First-principles data

CaRu$_{2}$GeAs(100) slab [I4mm], d$_{slab}$ = 8.4 Å / r2SCAN meta-GGA / surface energy: 1.73 J/m²
Pd$_{5}$Ag$_{4}$(100) slab [I4/mmm], d$_{slab}$ = 8.4 Å / EAM (force field) / surface energy: 1.46 J/m²
HfTi$_{5}$In$_{6}$(001) slab [Immm], d$_{slab}$ = 6.3 Å / optB88-vdW (remark: doubtful: it includes the strain energy of another functional's geometry) / surface energy: 1.34 J/m²
Ru5Ir4 [I4/mmm], (100) surface, 12.1 Å film / r2SCAN meta-GGA / surface energy: 3.20 J/m²
Sn$_{3}$Sb$_{2}$As(110) slab [I4/mmm], d$_{slab}$ = 12.0 Å / r2SCAN+SOC (remark: doubtful: it includes the strain energy of another functional's geometry) / surface energy: 0.27 J/m²
Nb3Ga2C [P4132], (001) surface, 8.8 Å film / r2SCAN meta-GGA / surface energy: 2.58 J/m²
La$_{2}$YNi(110) slab [P4mm], d$_{slab}$ = 7.4 Å / r2SCAN meta-GGA / surface energy: 0.85 J/m²
Cd$_{3}$Zn$_{2}$S$_{3}$Se$_{2}$(100) slab [Imm2], d$_{slab}$ = 8.1 Å / r2SCAN meta-GGA / surface energy: 0.41 J/m²
PdBiAs(001) slab [P2$_{1}$3], d$_{slab}$ = 9.5 Å / HSE06 hybrid DFT (remark: doubtful: it includes the strain energy of another functional's geometry) / surface energy: 0.50 J/m²
tetragonal Al2GaInP4 [I-42m], (100)-oriented surface, film thickness 11.1 Å / r2SCAN+rVV10 / surface energy: 1.38 J/m²
LuBiO$_{3}$(11-20) slab [R3c], d$_{slab}$ = 5.9 Å / r2SCAN+D4 / surface energy: 0.90 J/m²
HfPd$_{2}$Cu(100) slab [I4/mmm], d$_{slab}$ = 5.9 Å / SevenNet-0 (machine-learned potential) / surface energy: 1.45 J/m²
CdZn3S3Te [Cm], (010) surface, 4.0 Å film / PET-MAD-S 1.6+D3(BJ) (machine-learned potential) / surface energy: 0.36 J/m²
epsilon1-copper germanide(001) slab [Pmmn], d$_{slab}$ = 4.5 Å / r2SCAN+SOC (remark: doubtful: it includes the strain energy of another functional's geometry) / surface energy: 0.95 J/m²
Y$_{5}$S$_{6}$(010) slab [C2/m], d$_{slab}$ = 17.3 Å / r2SCAN+SOC (remark: doubtful: it includes the strain energy of another functional's geometry) / surface energy: 1.49 J/m²
HfNb$_{2}$Sn(100) slab [P2$_{1}$/m], d$_{slab}$ = 12.7 Å / DFT (PBEsol) / surface energy: 2.27 J/m²